GeSi$_3$C [R$\bar{3}$m, No. 166]; mBEEF (remark: doubtful: it includes the strain energy of another functional's geometry); enthalpy of formation: 0.39 eV/atom
ordered Mg$_{0.5}$Zn$_{0.5}$O [Pmma, No. 51]; r²SCAN; enthalpy of formation: -2.25 eV/atom
LaPt$_2$SnP [P4/nmm, No. 129]; HSE (remark: doubtful: it includes the strain energy of another functional's geometry); enthalpy of formation: -1.13 eV/atom
CuGaSTe [Cc, No. 9]; HSE; enthalpy of formation: -0.54 eV/atom
keithconnite (Pd$_{20}$Te$_7$); MACE-MPA-0 (machine-learned potential); enthalpy of formation: -0.30 eV/atom
CsKC2N10O4 [P1]; DFT-LDA (remark: doubtful: it includes the strain energy of another functional's geometry); enthalpy of formation: -0.55 eV/atom
Hf2ReS3Se2Te [Cm]; PET-OMAD-S (machine-learned potential) (remark: doubtful: it includes the strain energy of another functional's geometry); enthalpy of formation: -0.96 eV/atom
La3AgAl3Ge2 [P-62m]; SevenNet-0 (machine-learned potential); enthalpy of formation: -0.65 eV/atom
La$_2$PtN$_2$ [I4/mmm, No. 139]; MACE-MPA-0 (machine-learned potential); enthalpy of formation: -1.25 eV/atom
Mo3PtSeS3Te4 [R3m]; HSE (remark: doubtful: it includes the strain energy of another functional's geometry); enthalpy of formation: -0.50 eV/atom
ReFeP [Pnma]; HSE (remark: doubtful: it includes the strain energy of another functional's geometry); enthalpy of formation: -0.08 eV/atom
Pb6TeSe3Br4 [P1]; optPBE-vdW (remark: doubtful: it includes the strain energy of another functional's geometry); enthalpy of formation: -0.80 eV/atom
LaYAgCu [P4mm, No. 99]; HSE (remark: doubtful: it includes the strain energy of another functional's geometry); enthalpy of formation: -0.25 eV/atom
Hf$_6$CoZn$_2$ [P$\bar{6}$2m, No. 189]; BLYP (remark: doubtful: it includes the strain energy of another functional's geometry); enthalpy of formation: -0.19 eV/atom
Ca$_3$Pd$_2$Sn$_3$ [C2/m, No. 12]; GGA-PBEsol; enthalpy of formation: -0.73 eV/atom
Ge3As2P [C2/m]; vdW-DF2 (remark: doubtful: it includes the strain energy of another functional's geometry); enthalpy of formation: 0.08 eV/atom